When the initial uptake of MoO2Cl2 after the inhibitor (dimethylamino)trimethylsilane (100 Pa; a full layer wherever it stays) on bare Mo(110) versus amorphous Si2N2O with 1.7 NH2, 3.4 OH and 3.4 NH per nm² (precursor partial pressure 10 Pa) is calculated with transition-state theory on rev-vdW-DF2//r2SCAN+rVV10 (no better than guessing on published processes) (remark: this method missed its lab check on sticking probabilities; first steps on ideal surfaces, not a film's selectivity; one patch of a glass that a learned potential made; the slab has a lower form; this approach missed its lab check on selectivity; uptake on Mo(110) may be too high), the log10[uptake rate on Mo(110) / uptake rate on Si2N2O] at 250 °C is 16.3, the log10[uptake rate on Mo(110) / uptake rate on Si2N2O] at 400 °C is 13.9 and the log10[uptake rate on Mo(110) / uptake rate on Si2N2O] at 550 °C is 12.3.